Simulation summary

1. amorphous InGaZnO4 of low density (5.24 g/cm³), O atom (bonded to 1 In, 1 Ga and 1 Zn; 3.03 Å from the defect) at interstitial H (charge -1; as H on metal; nearest metals Zn at 1.8 Å, In at 1.9 Å, In at 2.8 Å, Ga at 2.8 Å and In at 3.1 Å): HSE06 on r2SCAN geometries (remark: such values missed their lab check; a learned potential made the glass; usually not the lowest form at this charge) ¹⁷O quadrupole coupling constant (C_Q) 4.47 MHz